We ran DFT (r2SCAN) on Ni2GeO4 [Fd-3m] (+1% biaxial strain in the (001) plane) and found that its theoretical bandgap is 2.15 eV.
When HfZr3O8 [P1] is calculated with BEEF-vdW (remark: doubtful), the harmonic average of the effective mass of holes over crystal directions is 2.658 m_0.